DFT results

formula  space group  functional  remark  ΔH$_{f}$ [eV per atom]  measured
BiSi$_{2}$TaO$_{8}$  I$\bar{4}$m2, #119  DFT (PBE)  -  -2.36  -
ZrSi$_{2}$N$_{4}$  Pm, #6  PET-OMat-S (machine-learned potential)  -  -1.06  -
cubic perovskite NaSbO$_{3}$  -  MACE-MPA-0 (machine-learned potential)  -  -1.65  -
Al$_{2}$GaP$_{2}$As  P3m1, #156  PET-OMat-S (machine-learned potential)  -  -0.52  -
MgCu$_{2}$VO$_{4}$  P$\bar{6}$m2, #187  DFT (PBE)  -  -1.42  -
InAlO$_{3}$  P6$_{3}$/mmc, #194  DFT (PBEsol)  -  -2.38  -
In$_{3}$Ga$_{2}$Al$_{3}$N$_{8}$  P3m1, #156  DFT (PBE)  -  -0.50  -
ScInN$_{2}$  R$\bar{3}$m, #166  PET-MAD-S 1.6 (machine-learned potential)  -  -1.08  -
tetragonal SmCo4Ni5Ge4  I4/mcm, tetragonal  DFT (PBE)  -  -0.33  -
ZrSi$_{2}$  Fddd, #70  r2SCAN meta-GGA  -  -0.53  ZrSi2 (orthorhombic, Cmcm): formation enthalpy -159.4 kJ/mol (298 K)
Pb$_{2}$SnTiO$_{6}$  P4/mmm, #123  rSCAN  doubtful: it includes the strain energy of another functional's geometry  -2.08  -
NiMnSb  I$\bar{4}$m2, #119  DFT (PBEsol)  not the ground state  -0.11  -